{"compound": "a bilayer of α-In2Se3-type Ga2Te3 (fourfold side up) on α-In2Se3-type Ga2Te3 (fourfold side down) midway between AbBcA BcAaB and AbBcA CaBbC stacking", "system": "sites lettered from the bottom, anions in capitals", "method": "DFT-LDA", "remark": "not checked against measurements; rough, as the gap is nearly or fully closed; a layer's own planes slip at some shifts, so it may keep its form only by symmetry", "interlayer distance between facing atomic planes [Å]": 2.663}
{"compound": "AbbA BaC-stacked HfSSe/GaSe heterobilayer with HfSSe on top, ordered S-Hf-Se from the bottom", "system": "bottom-up stacking notation, uppercase anions, strained into a commensurate 1×1 cell", "method": "r²SCAN+rVV10", "remark": "not checked against measurements", "interlayer distance between facing atomic planes [Å]": 3.231, "ΔV (top vacuum − bottom vacuum) [mV]": -90.1, "interlayer shear mode of rigid layers [cm^-1]": 11.4, "rigid-layer LBM frequency [cm^-1]": 26.1, "electron transfer between the layers (positive when the upper layer gains electrons) [×10¹² cm⁻²]": 0.69}
{"compound": "bilayer of WSiGeN4 (N-Ge-N-W-N-Si-N from the bottom) on WSi2N4 in AbBcBbA BcCaCcB stacking", "system": "bottom-up stacking notation, uppercase anions, strained into a commensurate 1×1 cell", "method": "DFT-LDA", "remark": "not checked against measurements", "interlayer distance between facing atomic planes [Å]": 2.905, "ΔV (top vacuum − bottom vacuum) [mV]": 678.6, "interlayer shear mode of rigid layers [cm^-1]": 15.3, "rigid-layer LBM frequency [cm^-1]": 23.2}
{"compound": "a parallel bilayer of MoSi2N4 in AbBcBbA BcCaCcB stacking", "system": "at +4% biaxial strain, sites lettered from the bottom, anions in capitals", "method": "optB86b-vdW", "remark": "not checked against measurements", "interlayer distance between facing atomic planes [Å]": 2.959, "ΔV (top vacuum − bottom vacuum) [mV]": 215.7, "interlayer shear mode of rigid layers [cm^-1]": 20.4, "rigid-layer LBM frequency [cm^-1]": 33.5, "average electrostatic potential at the top-layer atoms relative to the bottom-layer atoms [mV]": 211.1}
{"compound": "a bilayer of PtSSe (S-Pt-Se from the bottom) on SnS2 in AbC AbC stacking", "system": "sites lettered from the bottom, anions in capitals, strained to a common lattice", "method": "rev-vdW-DF2", "remark": "not checked against measurements; sensitive to the choice of valence shells", "interlayer distance between facing atomic planes [Å]": 2.703}
{"compound": "AbbA BaC-stacked SnSSe/GaSe heterobilayer with SnSSe on top, ordered Se-Sn-S from the bottom", "system": "bottom-up stacking notation, uppercase anions, strained into a commensurate 1×1 cell", "method": "r²SCAN+rVV10", "remark": "not checked against measurements", "interlayer distance between facing atomic planes [Å]": 3.259, "ΔV (top vacuum − bottom vacuum) [mV]": -358.7, "interlayer shear mode of rigid layers [cm^-1]": 14.1, "rigid-layer LBM frequency [cm^-1]": 26.9, "electron transfer between the layers (positive when the upper layer gains electrons) [×10¹² cm⁻²]": 1.87}
{"compound": "bilayer of BiTeCl (Cl-Bi-Te from the bottom) on BiTeCl (Te-Bi-Cl from the bottom) in AbC AcB stacking", "system": "atomic planes listed from the bottom, A/B/C for anions and a/b/c for cations", "method": "DFT-LDA", "remark": "not checked against measurements", "interlayer distance between facing atomic planes [Å]": 2.522, "ΔV (top vacuum − bottom vacuum) [mV]": -67.8, "interlayer shear mode of rigid layers [cm^-1]": 16.0, "rigid-layer LBM frequency [cm^-1]": 24.3, "average electrostatic potential at the top-layer atoms relative to the bottom-layer atoms [mV]": -68.0}